DFT results

[ωB97M-V//r²SCAN+rVV10] amorphous SiO₂ with 4.1×10¹⁴ OH/cm², reaction O-H* + Ru(dmpd)2 → O-Ru(dmpd)* + Hdmpd (Ru(dmpd)2 = bis(2,4-dimethylpentadienyl)ruthenium) at a full inhibitor layer of acetic acid (bound by AcOH + OH* → C2H3O2* + H2O; 3.4 per nm²), less one molecule per cell,, 1.45 nm² surface unit cell (remark: not checked against measurements; a spectator ligand has slipped on or left its metal; one patch of a glass that a learned potential made; the slab has a lower form): reaction energy from the separated reactants to the adsorbed products = 0.51 eV
[r²SCAN with semicore states] amorphous In-Ga-Zn oxide (In:Ga:Zn = 1:1:4), O atom (bonded to 1 Ga and 3 Zn at 1.91 to 2.00 Å), defect-free, quenched sample 1 (remark: such values missed their lab check; a learned potential made the glass): ¹⁷O C_Q = 2.05 MHz
[LAK on r²SCAN geometries] amorphous InGaZnO4, In atom (neighbours O at 2.11, 2.12, 2.13 and 2.27 Å; nearest metal Zn at 3.04 Å; 2.05 Å from the defect) with the most spin in its sphere at an O vacancy (charge +1; the missing O was bonded to 1 In and 3 Zn; nearest metals Zn at 2.0 Å, In at 2.1 Å, Zn at 2.2 Å, Zn at 2.5 Å and Zn at 3.4 Å) (remark: not checked against measurements; a learned potential made the glass; it may ionize in a larger cell; the isotropic part lacks core polarization; this form is never the stable one in HSE06): ¹¹⁵In isotropic hyperfine coupling constant = 2838 MHz, smallest-magnitude principal value of the ¹¹⁵In hyperfine tensor = 2775 MHz, intermediate-magnitude principal value of the ¹¹⁵In hyperfine tensor = 2778 MHz, ¹¹⁵In HFCC (largest-magnitude principal component) = 2963 MHz
[r2SCAN meta-GGA] an interstitial N2 molecule in amorphous In-Ga-Zn oxide (In:Ga:Zn = 2:1:1), charge 0, as an N2 molecule, with N bonded to no metal, and N bonded to no metal (remark: a learned potential made the glass): interatomic distance in the N–N bond = 1.096 Å, highest harmonic LVM wavenumber of the defect in a rigid host = 2365 1/cm, mean Bader atomic charge Q_B of the specified N atoms = -0.04 e